First-principles data

RhPo6Cl3 (R-3c) was studied in r2SCAN+rVV10, where its magnetic moment equals 0.0 μB per atom.